compound; space group; case; theory; remark; surface formation energy [J m-2]; measured
low cristobalite (SiO2); -; (001) slab, 8.8 Å thick layer; HSE06; -; 2.14; SiO2 (phase not stated): mean surface energy = 0.3 J/m²
Ti2Ni3Cu3; R32; (10-10) surface, 3.9 Å film; PBEsol; -; 2.20; -
Y3NiAl3Ge2; P-62m; (10-10) surface, 6.0 Å film; HSE12s; doubtful: it includes the strain energy of another functional's geometry; 1.25; -
SrLa4Pt4; I4/m, No. 87; (100) slab, 14.3 Å thick layer; SevenNet-l3i5 (machine-learned potential); -; 0.43; -
CaPd4In2; P42/mnm, No. 136; (100) slab, 11.7 Å thick layer; r2SCAN+rVV10; -; 1.30; -
NaSnF2Br; P21/m, No. 11; (010) slab, 8.1 Å thick layer; HSE12s; doubtful: it includes the strain energy of another functional's geometry; 0.15; -
Zn6S5Te; C2, No. 5; (100) slab, 17.4 Å thick layer; vdW-DF3-opt2; doubtful: it includes the strain energy of another functional's geometry; 0.60; -
BaMgAg; I4/mmm; (100) surface, 9.4 Å film; PET-OMAD-S (machine-learned potential); -; 0.49; -
SrAg2GaGe; I4mm, No. 107; (100) slab, 6.7 Å thick layer; r2SCAN; doubtful: it includes the strain energy of another functional's geometry; 0.94; -
ThSi2-type USi2; -; (100) slab, 3.8 Å thick layer; r2SCAN+SOC; -; 1.82; -
ScAuIn; P-6m2, No. 187; (11-20) slab, 7.0 Å thick layer; HISS; doubtful: it includes the strain energy of another functional's geometry; 1.30; -
TiRu2Al; P4/mmm, No. 123; (110) slab, 6.4 Å thick layer; PBEsol; -; 2.70; -
Hf2S; P63/mmc, No. 194; (11-20) slab, 6.7 Å thick layer; r2SCAN; -; 1.96; -
SrTiF6; R-3m, No. 166; (11-20) slab, 14.3 Å thick layer; LDA; doubtful: it includes the strain energy of another functional's geometry; 0.35; -
Co4PdNi3; C2/m; (010) surface, 5.0 Å film; EAM (force field); -; 2.05; -
Sr2Rh; Fm-3m, No. 225; (111) slab, 8.3 Å thick layer; r2SCAN+D3(BJ); -; 0.57; -